Calculated properties

At the r²SCAN+rVV10 level, a 6-atom Re cluster on bare monoclinic HfO2(-111) (lowest heaped or upright form) shows a minimum Re–Re distance within the cluster of 2.39 angstrom, a d$_{min}$ to surface O of 2.10 angstrom, a net Bader charge of the cluster of 0.42 e, a net Hirshfeld spin moment of the cluster of 2.1 μ_B and an adhesion energy relative to the free cluster frozen in its supported geometry (positive = bound) of 7.91 eV.
According to HSE06+D3(BJ), an O dangling bond (backed by three Hf) with F in place of the O near the interface of amorphous HfO2 on monolayer WS2 (1.9 Å into the amorphous HfO2 from interface 1) (remark: one site in one model; shallow levels aren't counted) has a stable charge state q for all Fermi levels in the gap of the WS$_{2}$ monolayer of 0.00 e.
According to HSE06 at r²SCAN's lattice, interstitial F ($\mathrm{F_{i}}$) in bixbyite In$_{2}$O$_{3}$ in No. 206 (charge 0, C1 symmetry, local vibrational mode: the 2nd highest of 2, in a phonon gap) (remark: its lab check passed, but had no case like this) has a harmonic frequency of 269 cm⁻¹.
At the RPBE level, an individual Ag adatom on W(110) at +3% (tensile) in-plane biaxial strain (remark: not checked against measurements) shows a hopping diffusion barrier E$_{hop}$ along the lowest-barrier direction of 0.166 eV.
According to transition-state theory with Eckart tunneling on ωB97M-V//ωB97X-D3(BJ), the gas-phase ligand exchange Pt(CH3)2(cod) + TiCl4 → Pt(CH3)(cod)Cl + Ti(CH3)Cl3 (cod: 1,5-cyclooctadiene) (remark: not checked against measurements) has a log10 of the per-collision reaction probability at 100 °C in the high-pressure limit of -15.4, a log10 of the per-collision reaction probability at 200 °C in the high-pressure limit of -13.6, a log10 of the per-collision reaction probability at 300 °C in the high-pressure limit of -12.4 and a log10 of the per-collision reaction probability at 400 °C in the high-pressure limit of -11.5.
According to r²SCAN on HSE06 geometries, Al on Si's site next to Si on N's site in beta-Si3N4 in P63/m (charge +1, spin 1/2, on the N site with 3 Si at a mean 1.73 Å, about C1 symmetry, nucleus: Al with 3 N at 1.77 to 1.79 Å and 1 Si at 2.49 Å, part of the defect, 2.49 Å from the atom with the most spin) (remark: this charge is never the stable one; the isotropic part lacks core polarization) has a ²⁷Al isotropic hyperfine coupling constant of -4.73 MHz and a ²⁷Al dipolar hyperfine coupling b (A$_{∥}$ = a$_{iso}$ + 2b) of 8.81 MHz.
According to G0W0@ωB97X-D3(BJ)//ωB97X-D3(BJ), gaseous BH(NMe3) (name: hydrido(trimethylamine)boron) (remark: not checked against measurements; a ground state's spin is unsure) has a binding energy of occupied level 9 counted down from the HOMO, degenerate levels counted once of 21.3 eV, a binding energy of occupied level 10 counted down from the HOMO, degenerate levels counted once of 24.1 eV and a binding energy of occupied level 11 counted down from the HOMO, degenerate levels counted once of 30.3 eV.
According to DD-r²SCAN, Na on Al's site in alpha-Al2O3 in R-3c (net spin 2 μB at charge 0 and 1 μB at charge -1) (remark: such values missed their lab check) has a luminescence band width at 0 K for capture of an electron by the defect with charge 0 of 0.83 eV.
At the rev-vdW-DF2 level, CH$_{2}$OH/Ir(211) precovered with hfac at a density of 1.6 nm⁻² (1.82 nm² cell, hfac: hexafluoroacetylacetonate) shows a shortest C–Ir bond length between adsorbate and surface of 2.06 angstrom, a shortest O–Ir bond length between adsorbate and surface of 2.19 angstrom, a r(C–H) within the adsorbate of 1.10 angstrom, a r(C–O) within the adsorbate of 1.49 angstrom and a r(O–H) within the adsorbate of 0.98 angstrom.
According to PW6B95-D3(BJ)//ωB97X-D3(BJ), an intermediate of the gas-phase ligand exchange Ru(EtCp)(dmpd) + AlCl3 → Ru(EtCp)Cl + Al(dmpd)Cl2 (singlet, with both the old and the new bonds; dmpd: 2,4-dimethylpentadienyl) (remark: not checked against measurements) has an enthalpy relative to the separated reactants at 298 K of -62.3 kJ mol⁻¹.
According to LC-ωPBE-D3(BJ)/SMD//B3LYP-D4, the aqueous-phase reaction of Ge(OH)$_{3}$-OH with water that breaks the Ge–O bond (3 further explicit waters, in pure water, associative path) (remark: this method missed its lab check; in ωB97M-V/SMD it lies below a neighboring minimum, so is no barrier from that side) has a Gibbs free energy of TS2 (2 H transfers) relative to the separated reactants at 25 °C of 60.6 kJ mol⁻¹, a Gibbs free energy change at 25 °C from the separated reactants to the third transition state (2 H transfers) of 61.7 kJ mol⁻¹ and a ΔG(isolated reactants → Ge–O cleavage TS4) at 25 °C of 38.0 kJ mol⁻¹.
According to HSE06, N on O's site next to a vacancy of Y in cubic Y2O3 in Ia-3 (charge 0, spin 1, on the Y site with 6 O at a mean 2.28 Å, about C1 symmetry) has a spin population summed over all N atoms of 1.34 electrons, a spin population summed over all O atoms of 0.60 electrons and a spin population summed over all Y atoms of 0.06 electrons.
According to PBEsol ΔSCF on r²SCAN+rVV10 geometries, an F atom (in F6Mo; bonded to Mo; accepting an H bond from O; one of 5 alike) of reacted MoF6 (split into F5Mo (on Ge) and F (on Si)) on Si$_{0.5}$Ge$_{0.5}$(100) with every Si–Ge dimer saturated by OH (on Si) and H (on Ge), adjacent dimers in a row oppositely oriented (coverage 0.82 per nm²) (remark: not checked against measurements; one random arrangement of the alloy; other products may be lower; less sure, as electrons probably drifted into a level that the hole pulls down) has a ΔBE(F 1s) vs. F bonded to Mo in MoF$_{6}$(g) of -4.25 eV.
At the r²SCAN level, a free-standing 3 nm thick (010) film of NiSi in Pnma (18 atomic layers, with 3.5 N atoms/nm² adsorbed in an ordered layer on the top face, 300 K, current along [100]) (remark: not checked against measurements) shows a width-normalized ballistic conductance at ΔE$_{F}$ = -0.2 eV of 18.5 G₀/nm, a width-normalized ballistic conductance at ΔE$_{F}$ = -0.1 eV of 18.9 G₀/nm, a width-normalized ballistic conductance at ΔE$_{F}$ = +0.1 eV of 21.6 G₀/nm and a width-normalized ballistic conductance at ΔE$_{F}$ = +0.2 eV of 22.4 G₀/nm.
At the rev-vdW-DF2 level, Si$_{2}$H$_{6}$ adsorbed on a Ru(10$\bar{1}$5) slab already carrying 2.4 Me-amd per nm² (1.69 nm² cell, Me-amd: N,N'-dimethylacetamidinate) (remark: an adsorbate has partly split; an adsorbed state may be short-lived; it may split as it lands) shows a Bader net charge Q$_{ads}$ of 0.28 e, a work function change upon adsorption, ΔΦ of 0.10 eV and a maximum harmonic vibrational wavenumber of the adsorbate of 2061 cm⁻¹.
At the r²SCAN+rVV10 level, a freestanding (101)-oriented tetragonal Hf$_{0.5}$Zr$_{0.5}$O$_{2}$ (P42/nmc) thin film with a thickness of 5 cation layers (indexed on a 3.6 × 3.6 × 5.2 Å cell, Hf and Zr in alternate planes, with 1 H2O taken up on each face per 45 Å² cell) (remark: this method missed its lab check; the bare film is only metastable) shows an E$_{ads}$ per H$_{2}$O on the clean slab (negative if exothermic) of -1.810 eV.